## diamond cubic Si [Fd-3m], Sc on Si's site, in its lowest form at each charge
hybrid DFT (HSE06) results
ΔEf (q = 0) at a hydrostatic volume change ΔV/V0 = -1.5%: 111 meV
ΔEf (q = 0) at a hydrostatic volume change ΔV/V0 = +1.5%: -120 meV
change in defect formation energy at -2% biaxial strain in the (001) plane, most favorable orientation, charge state 0: 114 meV
change in defect formation energy at +2% biaxial strain in the (001) plane, most favorable orientation, charge state 0: -248 meV
formation enthalpy change of the defect in charge state 0 with uniaxial loading along [110] to -1% strain, preferred orientation: 27 meV
formation enthalpy change of the defect in charge state 0 with uniaxial loading along [110] to +1% strain, preferred orientation: -57 meV